{"compound": "amorphous indium gallium zinc oxide with an atomic ratio of In:Ga:Zn = 3:1:1", "system": "In atom (bonded to 6 O at 2.10 to 2.28 Å), quenched structure 5, no defects", "method": "r2SCAN meta-GGA", "remark": "such values missed their lab check, which had only other elements; a learned potential made the glass", "¹¹⁵In NMR quadrupolar coupling parameter C_Q [MHz]": 158, "η (EFG)": 0.84}
{"compound": "bixbyite diindium trioxide", "system": "Al_In-Zn_In, charge 0, spin 1/2, on the In site with 6 O at a mean 2.18 Å and the In site with 6 O at a mean 2.19 Å, about C1 symmetry, nucleus: O with 1 Al at 1.91 Å and 2 In at 2.21 to 2.23 Å, 2.61 Å from the atom with the most spin", "method": "HSE06 hybrid DFT", "remark": "a lower, rearranged state exists", "¹⁷O HFC principal value A_ii (lowest in magnitude) [MHz]": -0.14, "¹⁷O HFC principal value A_ii (second largest in magnitude) [MHz]": -0.24, "largest-magnitude principal value of the ¹⁷O hyperfine tensor [MHz]": -54.1, "core-polarisation term of the isotropic ¹⁷O HFCC [MHz]": 15.5}
{"compound": "rhombohedral LaAlO3", "space_group": "R-3c", "system": "interstitial Cr, in the lowest form on its migration path", "method": "r2SCAN meta-GGA", "remark": "rough, as the host's stress is far from linear; a rival form or path lies close; the supercell may bias an open shell's anisotropy; not checked against measurements", "lowest eigenvalue of the elastic dipole tensor in charge state +2, with the Fermi level at the VBM (positive for lattice expansion) [eV]": 15.4, "intermediate principal double-force moment of the defect (elastic dipole, positive = expansive), charge +2, Fermi level at the top of the valence band [eV]": 17.8, "highest elastic dipole principal value for the defect with charge +2, Fermi level at the top of the valence band (expansion positive) [eV]": 34.8}
{"compound": "single Cl-for-O substitution in an amorphous oxide with cation composition In:Ga:Zn = 2:3:1", "system": "O site, pre-defect nearest-neighbor distances 1.88 Å (Ga), 2.02 Å (Ga), 2.12 Å (Zn), 2.22 Å (In)", "method": "HISS", "remark": "a learned potential made the glass; not checked against measurements; one site in one model; includes a lasting rearrangement of the glass", "Fermi level, counted upwards from the conduction band minimum, at which the ion takes two electrons and parts into a neutral O vacancy and a distant ion (charge +1) [eV]": 0.27}